DFT results

DFT (r2SCAN) gives tetragonal GaGeMn2 (P4/mmm) a magnetization M of 0.00 Bohr magnetons per atom. r2SCAN+rVV10 predicts that rhombohedral LiN4YZr2 (R-3m) has a magnetization M of 0.00 Bohr magnetons per atom.